Crystal & Symmetry & Theory & Remark & KI–LiI mixing energy (Fm$\bar{3}$m endmembers as reference) [meV per atom] \\
\hline
cubic KLi$_3$I$_4$ & Pm$\bar{3}$m & PBE & doubtful: the cell and its end members may not have kept one structure & 97.47 \\